[DFT-r2SCAN] DyCo2B2 in I4/mmm, No. 139: interband contribution to ε_2 at 0.5 eV = 19, interband contribution to ε_2 at 0.75 eV = 20, interband contribution to ε_2 at 1 eV = 31, interband contribution to ε_2 at 1.25 eV = 25, interband contribution to ε_2 at 1.5 eV = 17, interband contribution to ε_2 at 2 eV = 17
[r2SCAN+rVV10] SrSnBi2 in P4/mmm: interband contribution to ε_2 at 3 eV = 6.6, interband contribution to ε_2 at 5 eV = 5.4
[DFT-r2SCAN] Sc5NiGa4 in P4/mmm, No. 123: interband contribution to ε_2 at 3 eV = 17, interband contribution to ε_2 at 5 eV = 8.5
[DFT-r2SCAN] Y4ScS4 in I4/m: interband contribution to ε_2 at 3 eV = 4.8, interband contribution to ε_2 at 5 eV = 2.8